Computed values

[transition-state theory on r²SCAN+rVV10] a-SiO₂ (4.1 OH/nm²), tricarbonyl(trimethylenemethane)ruthenium adsorbed on a full inhibitor layer of phenylphosphonic acid (bound by PhPO3H2 + OH* → PC6H6O3* + H2O; 3.4 per nm²), less one molecule per cell,, 1.45 nm² cell, gas at 10 Pa (remark: not checked against measurements; one patch of a glass that a learned potential made; the slab has a lower form; with estimated vibrations): base-10 logarithm of the equilibrium fractional coverage of the intact adsorbate at 250 °C, without reactions = -6.7